Calculated properties

According to the spin-polarised Bethe-Salpeter equation (on G0W0's levels from HSE06), beta-VO(SO4) (Pnma) has a lowest crystal-field (d-d) exciton energy calculated with the BSE of 1.22 eV. At the the spin-polarised Bethe-Salpeter equation (on G0W0's levels from HSE06) level, V2TiO4 (Fd-3m, No. 227) shows a lowest crystal-field (d-d) exciton energy calculated with the BSE of 1.15 eV. According to the spin-polarised Bethe-Salpeter equation (on G0W0's levels from HSE06), Al2CoO4 spinel has a lowest crystal-field (d-d) exciton energy calculated with the BSE of 0.01 eV. According to the spin-polarised Bethe-Salpeter equation (on G0W0's levels from HSE06), Cu2SrO3 (Cmmm, No. 65) has a lowest crystal-field (d-d) exciton energy calculated with the BSE of 2.18 eV.